First-principles data

NiZnSe2 in R-3m, #166, -2.4% biaxial strain in the (0001) plane
functional: DFT (PBE)
lowest ω_opt(Γ) (< 0 if imaginary): 77.61 cm^-1

RbNbF3 in Pm-3m, #221, at 12 GPa
functional: DFT (PBE)
a-axis length: 4.187 Å
ρ_calc: 5.326 g/cm3
average nearest-neighbor distance ⟨d_NN⟩: 2.267 Å
smallest first-neighbour distance of fluorine: 2.093 Å
longest center-to-vertex distance in the F coordination polyhedron: 2.093 Å
(V − V_0)/V_0: -11.88 %